PBEsol run on As1 Cu1 Sr1 (#194), Zn at the Cu position, 1 in 8 finished: density of electronic states g(E) within roughly 0.4 eV on either side of the Fermi level = 0.301 states/eV per atom
HSE06 run on Ag1 Si1 Sr1 (#119), neutral interstitial N atom, 30-atom cell finished: density of electronic states g(E) within roughly 0.4 eV on either side of the Fermi level = 0.429 states/eV per atom